| formula | space group | case | theory | substitution energy [eV] |
|---|---|---|---|---|
| B2 PdCu | Pm-3m | Hf substituting for Cu, 1 in 16 | PBEsol | -3.22 |